DFT results

We ran ωB97X-D3(BJ) on the gas-phase protolysis TaH3Cp2 + PH3 → TaH3(PH2)Cp + CpH and found that its r(Ta–P) for the bond formed in the first product is 2.34 Å, its BO_Mayer(Ta–P) of the new bond in product 1 is 1.53, its Hirshfeld charge of Ta in the first product is 0.33 e, its r(H–C) for the bond formed in the second product is 1.11 Å and its Mayer bond order of the second product's new hydrogen–carbon bond is 0.92.